{"compound": "SrCaPb₂TeS₃", "space_group": "#6", "method": "MS-B86bl", "volume [Å³ per atom]": 29.5}